First-principles data

Compound & System & Method & Remark & Result \\
\hline
bare Cu(100) slab & surface Cu atom (bonded to 8 Cu, and to Cl of the adsorbate; 0.1 Å above the adsorbate-free surface's top heavy atom; one of 3 alike) beside reacted HCl (split into Cl (on Cu) and H (on Cu)), coverage = 0.99/nm2 & PBEsol ΔSCF on r2SCAN+rVV10 geometries & other products may be lower & E$_{B}$(Cu 2p3/2) (E$_{F}$ = 0, calibrated to one experimental line) 932.49 eV; Cu 2p3/2 binding energy shift relative to the substrate peak -0.32 eV \\
clean Cu$_{2}$O(111) & surface Cu atom (bonded to O, and to N of the adsorbate; 0.4 Å below the adsorbate-free surface's top heavy atom; one of 2 alike) beside intact adsorbed HfCp(NMe2)3, coverage = 0.81/nm2 & PBEsol ΔSCF on r2SCAN+rVV10 geometries & its lab check passed, but had no case like this; another termination may be more stable; the surface is metastable, as it has a lower form; partly dissociated, with a bond stretched by over 18%; its calibration, in a metal, may not carry over; less sure for a transition metal in a compound & Cu 2p3/2 binding energy (referenced to the vacuum level of the adsorbate-free surface, calibrated to one measured line) 937.58 eV \\